DFT results

## chalcopyrite magnesium germanium phosphide, +3% biaxial strain in the (001) plane
DFT-LDA results
computed minimum direct energy gap: 1.111 eV
lab value: unstrained MgGeP2 (sphalerite, F-43m): band gap = 2.0 eV